Calculated properties

Pt (space group Fm-3m), free-standing 0.68 nm thick (111) film, 3 atomic planes, ordered array of 7.5 F adatoms per nm² on the upper surface, at 300 K, current flow in the [1-21] direction
functional: DFT (PBEsol)
remark: not checked against measurements
ballistic conductance per unit width for a Fermi level shift of -0.2 eV: 14.1 G₀/nm
ballistic conductance per unit width for a Fermi level shift of -0.1 eV: 14.9 G₀/nm
ballistic conductance per unit width for a Fermi level shift of +0.1 eV: 12.3 G₀/nm
ballistic conductance per unit width for a Fermi level shift of +0.2 eV: 10.9 G₀/nm

ZrAl₃ (space group I4/mmm), free-standing 0.83 nm thick (101) film, D0₂₃ structure, symmetric Al-terminated slab of 17 layers, cut 0.49 Å above the next Al atomic plane, T = 300 K, transport direction [1-1-1]
functional: PBEsol + non-self-consistent spin-orbit coupling on rescaled r2SCAN geometries
remark: not checked against measurements
ballistic conductance per unit width G/W: 3.54 G₀/nm
ballistic electrical conductance divided by cross-section area: 0.332 ×10¹⁵ S/m²
Sharvin conductance per unit area relative to the bulk value: 1.05
relative conductivity σ/σ_bulk (constant-τ approximation, same τ for both): 0.447